DFT results

## BH2 adsorbed on the Ir(111) surface precovered with 7.8 × 10^14 Cl atoms/cm², slab cell with a surface area of 1.03 nm²
rev-vdW-DF2 results
remark: the layer rearranges into a higher form than its reference, and a lower one may exist; an adsorbed state may be short-lived; the search may have missed a lower arrangement of the layer
shortest bond from adsorbate B to surface Ir: 2.11 Å
shortest bond from adsorbate H to surface Ir: 1.65 Å
longest B-H bond length within the adsorbate: 1.49 Å